Simulation summary

Calculations on tetragonal Cu₂BeSiTe₄ in I4̄2m with HSE06 yield a net spin moment of 0.00 μ_B/atom.
Calculations on tetragonal Li₄Ag₅CuCd₄In₁₀S₂₄ in P4̄ with r2SCAN+rVV10 yield a density ρ of 4.42 g cm⁻³, an energy above the convex hull of competing phases of 8 meV atom⁻¹ and a cohesive energy Ec of 3.54 eV/atom.
With RPBE, we obtain for the (011) surface plane of orthorhombic Co₃Ni₂Ga₄Ge₂ in Immm (slab: large) a RPBE-calculated adsorption energy E_ads for COOH of -0.36 eV, a RPBE-calculated adsorption energy E_ads for HCOO of -0.72 eV and a difference in adsorption energies ΔΔE_ads(COOH − HCOO) at the RPBE level of 0.36 eV.
Calculations on MgMn3Mo4O16 in C2/m with r2SCAN+U yield a V/N of 13.9 Å^3/atom.
Calculations on Mg2Ir5AlB2 in P4/mbm with r²SCAN yield a heat of formation of -0.67 eV/atom.
With r²SCAN, we obtain for monoclinic Hf₆Zr₈N₁₉ in C2/m a density ρ of 7.73 g cm⁻³, an energy above the convex hull of competing phases of 61 meV atom⁻¹, a cohesive energy Ec of 7.05 eV/atom and a DOS(EF) of 0.17 per eV per atom.
Calculations on tetragonal Zr₆Co₅Bi₆ in P4̄m2 with r²SCAN yield a density ρ of 9.91 g cm⁻³, an energy above the convex hull of competing phases of 42 meV atom⁻¹, a cohesive energy Ec of 4.59 eV/atom and a DOS(EF) of 0.17 per eV per atom.
Calculations on trigonal Mg₁₁Al₂O₂(NH)₂(CN₂)₉Cl₂ in P3̄m1 with r2SCAN+rVV10 yield a V/N of 11.1 Å^3/atom.
Calculations on hexagonal Mg₄ZrS₅ in P6₃/mmc with r²SCAN yield a calculated smallest valence-to-conduction band separation at the same k-point of 1.32 eV.
With r2SCAN+rVV10, we obtain for NaCl-type BaPo a net spin moment of 0.00 μ_B/atom.
With r2SCAN+rVV10, we obtain for rhombohedral Ba₄W₃O₁₂ in R3̄m a V/N of 13.8 Å^3/atom.
With r²SCAN, we obtain for CrNi23Sn8 in Amm2 a heat of formation of -0.11 eV/atom.